With r2SCAN, we obtain for Sc4C2SCl [R-3m, No. 166] a formation energy per atom of -1.49 eV per atom.
With r2SCAN+U, we obtain for alpha-LiVO(PO4) a formation energy per atom of -2.57 eV per atom.